Calculations on CdSnSbBi (R3m) with PET-MAD-S 1.6 (machine-learned potential) yield an average volume per atom of 36.7 Å^3/atom.